HSE06 hybrid DFT gives the (110) surface of Pt3Au in Pmmm (4.6 Å film) (remark: doubtful) an electronic density of states near the Fermi level (within about 0.2 eV) of 0.842 states/eV per atom.
r2SCAN+rVV10 predicts that the (100) surface of Zr2Ge in I4/mmm (5.8 Å film) has an electronic density of states near the Fermi level (within about 0.2 eV) of 1.113 states/eV per atom.
DFT (PBEsol) gives the Mn1 Ni3(100) surface in I4/mmm, #139 (slab thickness = 5.3 Å) an electronic density of states near the Fermi level (within about 0.2 eV) of 1.386 states/eV per atom, a spin polarization near E<sub>F</sub> of -14.99 % and a largest local magnetic moment (spin contribution) of 3.673 μB.
PBEsol+SOC predicts that the Ni3 Rh1(0001) surface in P6<sub>3</sub>/mmc, #194 (slab thickness = 4.1 Å) has an electronic density of states near the Fermi level (within about 0.2 eV) of 1.614 states/eV per atom, a largest local magnetic moment (spin contribution) of 0.908 μB and a maximum absolute m<sub>orb</sub> over all atomic sites of 0.059 μB.